Simulation summary

With r2SCAN+rVV10, we obtain for wurtzite ZnO alloyed with Mg at 50% of the cation sites ((0001) film at +2% biaxial strain, one quasi-random Zn24Mg24O48 cell) (remark: this method missed its lab check) an ε∞,⊥ of 3.43 and an ε∞ parallel to c of 3.49. Calculations on the gas-phase dissociative electron attachment e⁻ + WOF4(NHMe2) → WOF4⁻ + HNMe2 with r2SCAN-D4//ωB97X-D3(BJ) (remark: not checked against measurements) yield a thermochemical threshold Eth(0 K) of -0.85 eV. With r2SCAN with HSE06 band edges, we obtain for substitutional rhodium on the zirconium site in orthorhombic zirconium(IV) oxide in Pca2₁ (remark: a charge may not be stable; the carriers may be the host's own) a highest stable charge q of 3 e. With r²SCAN, we obtain for interstitial hydrogen near the interface between amorphous HfO₂ and the underlying amorphous In₂O₃ (5.4 Å into the amorphous HfO2 from interface 2, bonded to 1 O at charge +1, bonded to 2 Hf at charge -1) (remark: one site in one model; shallow levels aren't counted) a charge state stable throughout the band gap of amorphous In₂O₃ of 1 e. Calculations on an F atom (in C4F5; bonded to C; F-C 1.36 Å) of reacted hexafluorobutadiene (split into C4F5 (on Si) and F (on Si)) on Si(100)-2×1 surface saturated with H–Si–Si–OH dimers, all oriented the same way within a row (coverage 0.85 per nm²) with PBEsol ΔSCF on r2SCAN+rVV10 geometries (remark: not checked against measurements; other products may be lower) yield a F 1s CLS (ref. F bonded to C in C₄F₆ gas, heavy-neighbour distance 1.35 Å) of -2.01 eV. With r2SCAN+rVV10, we obtain for Ru single atom + V_S(top) in free-standing 1T-HfS₂ monolayer (where it lands from above) (remark: this method missed its lab check) a vertical displacement from the sheet midplane, upward positive of 1.80 angstrom. With r2SCAN on PBEsol geometries, we obtain for nitrogen atoms inserted at random interstitial positions in cubic nickel disilicide in Fm3̄m (12.1 per 100 lattice sites) (remark: not fully relaxed) an approximate Ni share of the projected DOS at the Fermi level of 64 %, an approximate Si share of the projected DOS at the Fermi level of 30 % and an approximate N share of the projected DOS at the Fermi level of 6 %. With r²SCAN, we obtain for a Ga atom (bonded to 4 O; 2.93 Å from the defect) at interstitial H (charge -1; as H on metal; nearest metals Ga at 1.6 Å, In at 2.1 Å, Ga at 2.9 Å, Ga at 3.3 Å and Ga at 3.7 Å) in amorphous In-Ga-Zn oxide (In:Ga:Zn = 2:1:1) (remark: not checked against measurements; a learned potential made the glass; usually not the lowest form at this charge; includes a lasting rearrangement of the glass; without the cell's charged background, about 0.2 eV higher per unit of positive charge; with the core hole its sign may differ) a ΔEB(Ga 1s, initial state) with respect to the pristine-film Ga average of 0.23 eV and an initial-state contribution to the Ga 1s binding energy shift, referenced to the same atom with no defect present of 0.02 eV. With HSE06+D3(BJ), we obtain for an O vacancy near the interface of amorphous HfO2 on monolayer WSe2 (2.0 Å into the amorphous HfO2 from interface 2, at a site bonded to 3 Hf) (remark: one site in one model; one charge is only metastable; the defect moves or rebonds away from this site; this method missed its lab check) an ε(+1/0) − E_VBM (monolayer WSe₂) of -0.31 eV, a transition level below conduction band of monolayer WSe2 (+1/0) of 2.06 eV, a (+1/0) charge transition level above the VBM of amorphous HfO₂ of 1.98 eV and an EC − Et (+1/0, a-HfO₂) of 3.57 eV. With CCSD(T)//ωB97X-D3(BJ), we obtain for the gas-phase ion-pair formation e⁻ + GeH3Et → GeH3⁻ + C2H5⁺ + e⁻ (remark: not checked against measurements) a thermochemical threshold Eth(0 K) of 9.67 eV. Calculations on the reaction Ga(CH3COO)* + CH3COOH(g) → Ga(CH3COO)2* + H* (on O) at a top Ga atom (originally bonded to 3 O) on bare β-Ga2O3(010) (1.37 nm² cell) with ωB97M-V//r2SCAN+rVV10 (remark: not checked against measurements; a state may be metastable; the surface is metastable, as it has a lower form) yield a reaction energy of the ligand's uptake of -3.23 eV. Calculations on electron-impact ion-pair formation from gas-phase CCl₂Br₂ giving CClBr₂⁺ and Cl⁻ with PBE0-D3(BJ)//ωB97X-D3(BJ) (remark: not checked against measurements) yield a thermochemical threshold Eth(0 K) of 7.17 eV. Calculations on the gas-phase ion-pair formation e⁻ + Ru(chd)(CO)2 → Ru(chd)(CO)⁻ + CO⁺ + e⁻ (chd: 1,3-cyclohexadiene) with ωB97M-V//ωB97X-D3(BJ) (remark: not checked against measurements) yield a thermochemical threshold Eth(0 K) of 15.25 eV. Calculations on the reaction Hf* + 4 F* → Hf vacancy + HfF4(g) at a top Hf atom (originally bonded to already come out onto the surface, 6.3 Å from its site, and has 6 F) on fluorinated (1̄11) surface of monoclinic HfO₂ with 18.3 F atoms per nm² (in a rebuilt form of the surface, 1.31 nm² cell) with r2SCAN+rVV10 (remark: not checked against measurements; the surface has many rebuilt forms, and lower ones may exist; the surface is metastable, as it has a lower form) yield a desorption energy of the etching product of 2.85 eV. Calculations on the gas-phase dissociative ionization e⁻ + aniline → Ph⁺ + NH2 + 2 e⁻ with ωB97M-V//ωB97X-D3(BJ) yield a thermochemical threshold Eth(0 K) of 12.56 eV. Calculations on the reaction Ti(HN(CH3)2)(N(CH3)2)(NH)* → Ti(N(CH3)2)(NH)* + HN(CH3)2* on N/Ti-terminated TiN(100) with r2SCAN+rVV10//rev-vdW-DF2 (remark: this method puts whole depositions too far uphill) yield a ΔEr (each adsorbed species calculated separately) of 0.00 eV.